{"formula": "tetragonal Cs2WCl4I2", "sg": "No. 139", "xc": "HISS+SOC", "remark": "doubtful", "computed Eg [eV]": 1.78}
{"formula": "MnRu2Sb", "sg": "Fm-3m", "xc": "r2SCAN", "computed Eg [eV]": 0.00}
{"formula": "MgCu2ZnO4", "sg": "Pmm2", "case": "Pmm2 order with 33% unlike pairs", "xc": "r²SCAN-L", "computed Eg [eV]": 0.00}
{"formula": "trigonal Ga4NP2As", "sg": "No. 156", "case": "at 7.5 GPa", "xc": "HSE06", "computed Eg [eV]": 0.00}
{"formula": "orthorhombic Ga2In2B2AsSb5", "sg": "No. 25", "case": "at 4.5 GPa", "xc": "SCAN", "computed Eg [eV]": 0.00}
{"formula": "orthorhombic Ru2O3", "sg": "No. 63", "xc": "LDA", "computed Eg [eV]": 0.00}
{"formula": "orthorhombic Sc2Co2Zn", "sg": "No. 71", "xc": "LDA", "computed Eg [eV]": 0.00}
{"formula": "ScAlBr6", "sg": "Fm-3m", "case": "on the lattice of ScGaBr6", "xc": "HSE06", "computed Eg [eV]": 2.46}
{"formula": "trigonal H8TiN2F6", "sg": "No. 164", "xc": "HSE06+D3", "computed Eg [eV]": 7.20}
{"formula": "triclinic C18H10F2N2Te4", "sg": "No. 2", "xc": "r²SCAN-L", "computed Eg [eV]": 0.00}
{"formula": "C6Cl4O2", "sg": "P21/c", "case": "+4.5% biaxial strain in the (001) plane", "xc": "r²SCAN+D4", "computed Eg [eV]": 1.76}
{"formula": "α-LiNbWO6", "xc": "GW (G₀W₀@r²SCAN)", "computed Eg [eV]": 3.94}
{"formula": "trigonal In3N2Sb", "sg": "No. 157", "xc": "HSE06", "computed Eg [eV]": 0.00}
{"formula": "tetragonal Y2CoCu", "sg": "No. 123", "xc": "PBEsol+DMFT", "remark": "not the ground state", "computed Eg [eV]": 0.00}
{"formula": "tetragonal Cd3SnS3Se", "sg": "No. 123", "case": "on the lattice of Cd3ZnS3Se", "xc": "LDA", "computed Eg [eV]": 0.00}
{"formula": "tetragonal ZrNi4Zn2Ge", "sg": "No. 123", "xc": "PBEsol+DMFT", "computed Eg [eV]": 0.00}